amorphous InGaZnO₄ with a low mass density of 5.24 g cm⁻³, In atom (bonded to 5 O at 2.10 to 2.19 Å), defect-free, quenched sample 8 by LAK on r2SCAN geometries (remark: such values missed their lab check, which had only other elements; a learned potential made the glass) => ¹¹⁵In NQCC (C_Q) 332 MHz